Calculated properties

formula; space group; method; remark; E − E_fcc [meV/atom]
rhombohedral Au; R-3m, No. 166; DFT (r2SCAN); doubtful; -0.15